Calculated properties

formula, symmetry, system, method, remark, result
Ni3Sb (nickel antimonide), "Pm-3m, No. 221", -, BEEF-vdW, -, D(E) averaged from about 0.4 eV below to about 0.4 eV above EF 0.827 states/eV per atom
CrCu3Te2Se2, Cmm2, -, optB86b-vdW+SOC, -, D(E) averaged from about 0.4 eV below to about 0.4 eV above EF 0.389 states/eV per atom; max. atomic spin moment ms 1.498 μ_B; magnitude of the largest atomic orbital magnetic moment 0.006 μ_B
BaGe2PtSb, "Fmm2, No. 42", -, TASK, -, D(E) averaged from about 0.4 eV below to about 0.4 eV above EF 0.237 states/eV per atom
intermetallic Nb2VIr, "Ama2, No. 40", -, r2SCAN+SOC, -, D(E) averaged from about 0.4 eV below to about 0.4 eV above EF 0.757 states/eV per atom; alloy formation enthalpy from the Pm-3n parent compounds Nb3Ir and V3Ir 50.43 meV/atom
Y2B3C, Imm2, -, DFT (r2SCAN), -, D(E) averaged from about 0.4 eV below to about 0.4 eV above EF 0.218 states/eV per atom; maximum phonon frequency at Γ (simulation cell) 779.1 cm-1
ScIrRhGa, I-4m2, -, r2SCAN+SOC, -, D(E) averaged from about 0.4 eV below to about 0.4 eV above EF 0.228 states/eV per atom
intermetallic ScHfTi4, "P-6, No. 174", -, r2SCAN+SOC, -, D(E) averaged from about 0.4 eV below to about 0.4 eV above EF 0.996 states/eV per atom
Ru2NiPdP2, P-4m2, -, vdW-DF-C09, doubtful, D(E) averaged from about 0.4 eV below to about 0.4 eV above EF 0.537 states/eV per atom
cobalt disilicide, "I4/mcm, No. 140", -, vdW-DF3-opt1, -, D(E) averaged from about 0.4 eV below to about 0.4 eV above EF 0.361 states/eV per atom
intermetallic EuZn, "P4/mmm, No. 123", -, DFT-PBEsol, -, D(E) averaged from about 0.4 eV below to about 0.4 eV above EF 2.725 states/eV per atom; max. atomic spin moment ms 6.796 μ_B
intermetallic MgZnIn, "F-43m, No. 216", -, hybrid DFT (HSE06), -, D(E) averaged from about 0.4 eV below to about 0.4 eV above EF 0.319 states/eV per atom
Sc2TiInN (scandium titanium indium nitride), "P4/mmm, No. 123", -, optB88-vdW, -, D(E) averaged from about 0.4 eV below to about 0.4 eV above EF 0.722 states/eV per atom
ErPdSb (erbium palladium antimonide), "F-43m, No. 216", -, DFT (r2SCAN), doubtful, D(E) averaged from about 0.4 eV below to about 0.4 eV above EF 1.441 states/eV per atom; spin polarisation of the electronic states near the Fermi level -94.09 %
Mg2Y6Ga3Si, I4mm, -1.6% biaxial strain in the (001) plane, rev-vdW-DF2, -, D(E) averaged from about 0.4 eV below to about 0.4 eV above EF 0.683 states/eV per atom
PdPt7In4, P-1, -, DFT-PBEsol, -, D(E) averaged from about 0.4 eV below to about 0.4 eV above EF 0.381 states/eV per atom; Hill shear modulus 59.17 GPa; isotropic Young's modulus in the Voigt–Reuss–Hill (VRH) scheme 161.2 GPa; maximum phonon frequency at Γ (simulation cell) 191.0 cm-1; alloy formation enthalpy from the C2/m parent compounds Pd2In and Pt2In -9.501 meV/atom; ν (Hill average) 0.363
intermetallic Co3NiMn4, "Im-3m, No. 229", -, DFT-PBEsol, -, D(E) averaged from about 0.4 eV below to about 0.4 eV above EF 0.886 states/eV per atom; spin polarisation of the electronic states near the Fermi level 49.29 %; Hill shear modulus 106.7 GPa; isotropic Young's modulus in the Voigt–Reuss–Hill (VRH) scheme 271.9 GPa; maximum phonon frequency at Γ (simulation cell) 313.7 cm-1; max. atomic spin moment ms 2.964 μ_B
NiPdO2, I4122, -, DFT-PBEsol, -, D(E) averaged from about 0.4 eV below to about 0.4 eV above EF 0.446 states/eV per atom; Hill shear modulus 45.80 GPa; isotropic Young's modulus in the Voigt–Reuss–Hill (VRH) scheme 127.5 GPa; maximum phonon frequency at Γ (simulation cell) 629.8 cm-1; alloy formation enthalpy from the P42/mmc parent compounds PdO and NiO 21.72 meV/atom; ν (Hill average) 0.391
intermetallic MgMnPt2, "Pmmm, No. 47", at 1.5 GPa, DFT (r2SCAN), -, D(E) averaged from about 0.4 eV below to about 0.4 eV above EF 0.286 states/eV per atom; maximum phonon frequency at Γ (simulation cell) 305.6 cm-1; max. atomic spin moment ms 4.194 μ_B
C3GeSi3Sn5, "Cm, No. 8", -1% biaxial strain in the (010) plane, DFT (LDA), -, D(E) averaged from about 0.4 eV below to about 0.4 eV above EF 0.092 states/eV per atom; elastic strain energy 2.603 meV/atom; average in-plane stress (tensile positive) -2.185 GPa
Sr2PdAl3, P-6m2, -, DFT-PBEsol, -, D(E) averaged from about 0.4 eV below to about 0.4 eV above EF 0.624 states/eV per atom; Hill shear modulus 22.54 GPa; isotropic Young's modulus in the Voigt–Reuss–Hill (VRH) scheme 58.07 GPa; elastic stiffness coefficient c11 99.33 GPa; elastic stiffness coefficient c12 44.34 GPa; elastic stiffness coefficient c13 34.68 GPa
intermetallic Y8Ru2CoNi, "P422, No. 89", -, hybrid DFT (HSE06), -, D(E) averaged from about 0.4 eV below to about 0.4 eV above EF 0.825 states/eV per atom; maximum phonon frequency at Γ (simulation cell) 186.7 cm-1; alloy formation enthalpy from the I422 parent compounds Y4RuCo and Y4RuNi -2.060 meV/atom
intermetallic ScAgGa, "Imm2, No. 44", -, optB86b-vdW, -, D(E) averaged from about 0.4 eV below to about 0.4 eV above EF 0.591 states/eV per atom
intermetallic V2Au, "P-1, No. 2", -, hybrid DFT (HSE06), -, D(E) averaged from about 0.4 eV below to about 0.4 eV above EF 0.621 states/eV per atom
intermetallic CaLa2Co2, "P2/m, No. 10", -, DFT (r2SCAN), -, D(E) averaged from about 0.4 eV below to about 0.4 eV above EF 1.171 states/eV per atom; maximum phonon frequency at Γ (simulation cell) 213.7 cm-1